DFT results

Tl3In3VBr8 [#166] by r2SCAN+U+rVV10 => sizes of spin moments (with spin-orbit coupling, V) 2.62 μB
LiFeF4 [#15] by r2SCAN+U => gap slope with pressure -13.9 meV/GPa, calculated gap slope with log volume 0.51 eV, calculated least direct gap slope with log volume 0.51 eV, log moment slope with log volume -0.01, hydrostatic bulk modulus 36.9 GPa
Y5ZrP6 [C2/m] by r²SCAN => shear modulus 69.9 GPa, Young's modulus 170 GPa, Poisson ratio 0.21, density 4.54 g/cm³, hydrostatic bulk modulus 98.4 GPa, universal anisotropy index 0.42
InRh4Se8 [F-43m] by r²SCAN (remark: metallic, and in good metals electrons carry most of the heat) => bulk over shear modulus 5.11, longitudinal sound speed 3.56 km/s, transverse sound speed 1.40 km/s, mean sound speed 1.59 km/s, Debye temperature 167 K, minimum lattice thermal conductivity 0.44 W/(m K)